Computed values

ωB97M-V without VV10//ωB97X-D3(BJ) run on gaseous FeCl3, name: iron trichloride (remark: not checked against measurements) finished: static isotropic electronic polarizability α_iso = 11.7 Å3
ωB97X-D3(BJ) run on gas-phase oxidative addition NbCp(CO)3 + NH3 → NbH(NH2)Cp(CO)3 finished: entropy of the singlet transition state relative to the separated reactants at 298 K and 1 bar = -157.6 J/(mol K), change in zero-point energy on going from the free reactants to the singlet transition state = -5.7 kJ mol⁻¹
LDA on PBEsol geometries run on W (Im-3m), hydrogen atoms inserted at random interstitial positions, 6.0 defects per 100 lattice sites finished: density of states at the Fermi level = 0.52 states/(eV atom)
LDA run on monoclinic ZrO2 (P21/c) with compensating vacancies on 3.12% of the O sites and 6.25 cat.% Sr successively filling adjacent cation planes perpendicular to the b axis of the polar phase, Zr30Sr2O62 supercell, cell shape and volume relaxed to zero stress (remark: not checked against measurements) finished: pseudocubic lattice parameter, shortest axis = 5.086 Å, intermediate pseudocubic lattice constant = 5.210 Å, longest cell edge in the pseudocubic setting = 5.256 Å
r2SCAN run on halite-structured Al0.67Sc0.33N with a cation-site Be occupancy of 6.25% and compensating nitrogen vacancies making up 2.08% of the N sublattice, 0 GPa, Al29Sc16Be3N47 quasirandom supercell, single configuration (remark: the same calculation in r2SCAN+rVV10 missed its lab check) finished: energy referenced to the wurtzite polymorph = 152.6 meV per formula unit
r²SCAN+rVV10 run on polar orthorhombic (Pca21) Hf0.5Zr0.5O2 with Ca on 3.12% of the cation sites and compensating vacancies on 1.56% of the O sites, (111) film at +2% biaxial strain, one quasi-random Zr16Hf15CaO63 cell (remark: not checked against measurements) finished: orientationally averaged static dielectric constant, clamped cell = 25.8, static relative permittivity εr along the film normal at constant strain = 25.0, mean optical dielectric constant = 4.83, static dielectric constant along the long a axis at fixed strain = 21.4, ε22(0), electronic plus ionic, at fixed strain = 27.2, polar-axis (c) static dielectric constant, strain-clamped = 28.6
r2SCAN run on 1.85 at.% P-substituted Ge (Fd-3m, impurity density 8.1×10²⁰ cm⁻³), neutral impurities periodically arranged on sites of -43m symmetry, cell dimensions from r2SCAN for the undoped crystal (remark: not checked against measurements) finished: mean P nearest-neighbour bond length = 2.435 Å, magnitude of the P off-centring from the lattice site = 0.00 Å, average distance from the original host atom to its nearest neighbors before substitution = 2.458 Å
PBE0-D3(BJ)//ωB97X-D3(BJ) run on gas-phase dissociative ionization e⁻ + GeH2Me → GeHMe + H⁺ + 2 e⁻ (remark: not checked against measurements) finished: Eth (thermochemical, 0 K) = 16.02 eV
r2SCAN run on amorphous InGaZnO_x (In/Ga/Zn molar ratio 1/3/6), Zn atom (bonded to 4 O; to 5 O without the defect; 3.16 Å from the defect) at interstitial H (charge +1; as a hydroxyl; nearest metals Ga at 2.4 Å, Zn at 2.4 Å, Ga at 2.6 Å, In at 2.9 Å and Ga at 3.1 Å) (remark: such values missed their lab check; a learned potential made the glass) finished: ⁶⁷Zn quadrupole coupling constant (C_Q) = 31.0 MHz, asymmetry parameter η of the electric field gradient tensor = 0.34
PBE0-D3(BJ) run on gas-phase reaction CoEt(CO)4 → CoEt(CO)3 + CO (remark: this method missed its lab check) finished: bond strength as the dissociation enthalpy at T = 298 K = 100.6 kJ mol⁻¹, entropy change of the reaction at 298 K and 1 bar = 147 J/(mol K)
LAK on r²SCAN geometries run on amorphous InGaZnO4 with a low mass density of 4.75 g cm⁻³, H atom (neighbours In at 1.79 Å (which has 5 O); nearest O at 2.59 and 2.78 Å) at interstitial H (charge -1; as H on metal; nearest metals In at 1.8 Å, Ga at 2.8 Å, In at 3.1 Å, In at 3.1 Å and Zn at 3.2 Å) (remark: such values missed their lab check, which had only other elements; a learned potential made the glass; usually not the lowest form at this charge) finished: NQCC C_Q for ²H = 0.048 MHz, asymmetry parameter η of the electric field gradient tensor = 0.08
DD-PBE0 on HSE06 geometries run on 4H-CSi, Ni replacing Si (Ni_Si), 4H polytype, charge 0, spin 1, on the hexagonal site of Si, about Cs symmetry, nucleus: Si with 4 C at 1.88 to 1.89 Å, 3.1 Å from the atom with the most spin, mean of 2 alike finished: integrated spin magnetization in the atom's Voronoi volume = 0.014 electrons